Computed values

HSE predicts that a H_O center in beta-beryllium oxide (1/32 substitution) has a calculated maximum bandgap in the neighbourhood of the Fermi energy of 5.696 eV, a calculated ε(lowest unoccupied) − ε(highest occupied) of 2.531 eV, a net μ_spin per cell of 1 Bohr magnetons and a maximum local spin moment of 0.153 Bohr magnetons. Experiment gives undoped BeO (P63mc) a band gap of 10.59 eV (ground-state structure, not zinc-blende; at Γ).
GGA-PBEsol gives orthorhombic MgZnO2 (magnesium zinc oxide) (Pmc2_1) a calculated maximum bandgap in the neighbourhood of the Fermi energy of 2.020 eV and a calculated ε(lowest unoccupied) − ε(highest occupied) of 2.020 eV. Experiment gives Mg0.5Zn0.5O (alloy) a band gap of 4.5 eV (film).
DD-RSH-CAM predicts that As substituting for Se in MgBeSe2 (I-42d) (1 in 16) has a calculated maximum bandgap in the neighbourhood of the Fermi energy of 1.919 eV, a calculated ε(lowest unoccupied) − ε(highest occupied) of 1.562 eV, a net μ_spin per cell of 1 Bohr magnetons and a maximum local spin moment of 0.353 Bohr magnetons.
DFT-LDA predicts that a Cu_Sb center (site 1 of 2) in hexagonal GST-147 (P-3m1) (doped with 8.33% copper) has a calculated maximum bandgap in the neighbourhood of the Fermi energy of 0.413 eV and a calculated ε(lowest unoccupied) − ε(highest occupied) of 0.000 eV. In experiments on GeSb4Te7 (amorphous), the optical gap is 0.5 eV (film, optical transmission).